DFT results

Crystal & Space group & Case & Method & Remark & Result & measured \\
\hline
tetragonal AuIn$_{5}$Se$_{8}$ & P$\bar{4}$2m & - & r²SCAN and r²SCAN+rVV10 & has imaginary modes & optical dielectric constant 8.32; real part of the refractive index 2.88; birefringence 0.027; sub-gap reflectivity R 0.235; α$_{el}$ 66.3 Å³ per formula unit; highest infrared-active longitudinal optical mode frequency 234 cm^-1 & - \\
WO3 & P63/mcm & - & r²SCAN with spin–orbit coupling & - & thermopower S (undoped, a direction, 900 K) -319 μV K⁻¹; c-axis Seebeck coefficient α$_{c}$ (undoped, T = 900 K) -647 μV K⁻¹ & - \\
orthorhombic Ca(VO)$_{2}$(PO$_{4}$)$_{2}$ & Fdd2 & - & r²SCAN+U and HSE06 & - & max. thickness-shear k² 3.0 %; max. e31,f (clamped film) 0.59 C/m2; maximum harvesting FOM (e$_{31}$,f)²/(ε_0ε_r) 3.4 GPa & - \\
Hg3BeTe4 & P-43m & electrons & r²SCAN with spin–orbit coupling & The undoped crystal's own electrons and holes change the coefficient by 10 μV/K or more up to 10¹⁸ per cm³ at 600 K and up to 10¹⁸ at 900 K, and the second set's often at heavier doping and lower temperature too. Those values hang on the gap, and on giving electrons and holes the same relaxation time. r2SCAN usually makes a gap too narrow. HSE06 gives these bands a gap of 0.63 eV & maximum power factor per unit relaxation time (PF/τ) for Seebeck magnitudes ≥ 100 μV/K at room temperature 0.71 ×10¹⁰ W/(m K² s); maximum power factor per unit relaxation time (PF/τ) for Seebeck magnitudes ≥ 100 μV/K at 600 K 2.1 ×10¹⁰ W/(m K² s) & - \\
rhombohedral MgS & R3m & - & r2SCAN & signs depend on the cell's orientation & piezoelectric matrix element d$_{15}$ (strain-charge form) 8.5 pC/N; piezoelectric matrix element d$_{22}$ (strain-charge form) 1.9 pC/N; piezoelectric matrix element d$_{31}$ (strain-charge form) 3.9 pC/N; piezoelectric matrix element d$_{33}$ (strain-charge form) -8.1 pC/N & - \\
rhombohedral K$_{4}$La$_{3}$NpSe$_{8}$ & R$\bar{3}$m & - & r²SCAN+rVV10 & - & one-dimensional rms displacement of K atoms at 0 K 0.062 Å; one-dimensional rms displacement of La atoms at 0 K 0.037 Å; one-dimensional rms displacement of Np atoms at 0 K 0.033 Å; one-dimensional rms displacement of Se atoms at 0 K 0.045 Å & - \\
tetragonal LaPd$_{2}$Si$_{2}$ & I4/mmm & - & r2SCAN & - & a-axis resistivity at room temperature 25 micro-ohm cm; resistivity parallel to c at room temperature 11 micro-ohm cm & - \\
K4CdAs2 & R-3m & - & r²SCAN and r²SCAN+rVV10 & - & optical dielectric constant 4.74; phonon contribution to the static permittivity 2.99; real part of the refractive index 2.18; birefringence 0.413; sub-gap reflectivity R 0.137; α$_{el}$ 34.8 Å³ per formula unit & - \\
monoclinic Y$_{4}$N$_{2}$Te$_{2}$Se & C2/m & - & HSE06 with spin–orbit coupling & - & intrinsic carrier conc. (T = 600 K) 3.3e+15 per cm³; intrinsic carrier conc. (T = 900 K) 2e+17 per cm³ & - \\
monoclinic InGa$_{3}$N$_{4}$ & Cm & - & r2SCAN & - & one-dimensional rms displacement of In atoms at 0 K 0.033 Å; one-dimensional rms displacement of Ga atoms at 0 K 0.036 Å; one-dimensional rms displacement of N atoms at 0 K 0.050 Å & - \\
orthorhombic BaIn$_{2}$O$_{4}$ & Pnma & - & r2SCAN & - & rms displacement of O along the a axis at 298 K 0.080 Å; rms displacement of O along the b axis at 298 K 0.076 Å; root mean square atomic displacement (O, ∥ c, 298 K) 0.081 Å & - \\
TmCrO4 & I4122 & - & r²SCAN+U & 4f levels left out & energy above the ground-state hull 0.0 meV atom⁻¹; ρ 6.24 g/cm^3; net magnetisation without the 4f contribution 1 μB per formula unit & - \\
tetragonal K$_{3}$PdH$_{5}$ & P4/mbm & conduction-band electrons & HSE06 with spin–orbit coupling & - & maximum power factor per unit relaxation time (PF/τ) for Seebeck magnitudes ≥ 100 μV/K at room temperature 12 ×10¹⁰ W/(m K² s) & - \\
HfVSi2O7 & C2 & at 300 K & r²SCAN+U & - & lattice thermal conductivity κ$_{L}$ in the a direction 6.5 W/m-K; lattice contribution to the b-axis thermal conductivity 7.7 W/m-K; lattice thermal conductivity along the c axis 7.8 W/m-K & - \\
CaO & - & - & r2SCAN & - & average linear thermal expansivity at room temperature 11.6 ppm/K; mean CLTE, 300 K to 1000 K 13.0 ppm/K; coefficient of thermal expansion at room temperature in the full quasiharmonic approximation 12.2 ppm/K; mode-averaged Grüneisen parameter ⟨γ⟩ at room temperature 1.57; (∂P/∂T)_V at room temperature 3.9 MPa/K; volumetric expansion from zero-point vibrations relative to the static lattice 0.83 % of volume & linear thermal expansion coefficient 13 10⁻⁶/K (mean value up to 1200 C), Grüneisen parameter 1.27 \\
monoclinic Ni$_{2}$V$_{2}$O$_{7}$ & P2$_{1}$/c & - & r²SCAN+U & - & ΔE$_{f}$ -2.0 eV/atom & - \\
monoclinic Sr$_{2}$VO$_{3}$(PO$_{4}$) & Cm & - & r2SCAN & - & n$_{b}$ 1.700; n for E ∥ (θ = 2° from z, φ = 180° from x) 1.703; n for E ∥ (θ = 88° from z, φ = 0° from x) 1.739 & - \\
monoclinic C$_{5}$H$_{8}$BF$_{3}$N$_{2}$ & P2$_{1}$/m & - & r²SCAN+rVV10 & has imaginary modes & high-frequency edge of the phonon DOS 3297 cm^-1; maximum longitudinal phonon frequency at the Gamma point 3296 cm^-1 & - \\
BaTa2O3(PO4)2 & R-3m & - & r2SCAN & has imaginary modes & lowest phonon frequency ω$_{min}$ (imaginary shown as negative) -105 cm^-1; high-frequency edge of the phonon DOS 1201 cm^-1; maximum longitudinal phonon frequency at the Gamma point 1201 cm^-1 & - \\
cubic MgZrNi$_{4}$ & F$\bar{4}$3m & - & r2SCAN & - & ħΩ_p 2.7 eV; root-mean-square Fermi velocity 0.29 ×10⁶ m/s; ħω_ln 19 meV; α²F(ω)/ω-weighted RMS phonon energy 22 meV; λ⟨ω²⟩ 66 meV²; phonon energy at 50% of the integrated e-ph coupling strength λ 18 meV & - \\
cubic ZrV$_{2}$O$_{7}$ & Pa$\bar{3}$ & - & r2SCAN & - & high-frequency edge of the phonon DOS 1047 cm^-1; phonon band center 388 cm^-1; first-moment Debye temperature 744 K; max. phononic bandgap width 217 cm^-1; zero-point energy (ZPE) 72.2 meV atom⁻¹; isochoric specific heat capacity (298 K) 0.603 kJ/(kg K) & - \\
scheelite-type CaMoO4 & I41/a & - & r2SCAN & - & isochoric specific heat capacity (298 K) 0.561 kJ/(kg K) & - \\
rhombohedral KScS$_{2}$ & R$\bar{3}$m & at 600 K & r2SCAN & - & 3rd-order/2nd-order force ratio in percent for thermal displacements with classical statistics 27; percentage share of four-phonon interactions in the scattering of heat-conducting phonons 16; off-diagonal contribution to lattice thermal conductivity in percent 7 & - \\
beta-PtO$_{2}$ & Pnnm & hole transport & r²SCAN with spin–orbit coupling & The undoped crystal's own electrons and holes change the coefficient by 10 μV/K or more up to 10¹⁸ per cm³ at 600 K and up to 10²⁰ at 900 K, and the second set's often at heavier doping and lower temperature too. Those values, of which some even have their sign reversed, hang on the gap, and on giving electrons and holes the same relaxation time. r2SCAN usually makes a gap too narrow. HSE06 gives these bands a gap of 2.04 eV & thermopower at 900 K for a doping level of 1e+18 cm⁻³ -75 μV K⁻¹; thermopower at 900 K for a doping level of 1e+19 cm⁻³ 168 μV K⁻¹; thermopower at 900 K for a doping level of 1e+20 cm⁻³ 443 μV K⁻¹; thermopower at 900 K for a doping level of 1e+21 cm⁻³ 265 μV K⁻¹ & - \\